{"formula": "Ga8Pd6Mg", "case": "(10-11) film, about 12 Å thick (on the ordered crystal's own axes), with Al for the outermost Ga", "xc": "r2SCAN meta-GGA", "work function [eV]": 4.5}
{"formula": "cubic thorium monoselenide (110) surface", "sg": "Pm-3m", "case": "5.1 Å film", "xc": "HSEsol", "work function [eV]": 2.5}
{"formula": "CaRh2Ge2", "sg": "I4/mmm", "case": "(100) surface, 6.2 Å film", "xc": "HSE06 hybrid DFT", "work function [eV]": 4.2}
{"formula": "Ti4Nb2Mo", "case": "(001) film, about 12 Å thick ({11-20} on the underlying hexagonal axes), with Cr for the outermost Nb", "xc": "DFT (PBEsol)", "work function [eV]": 4.2}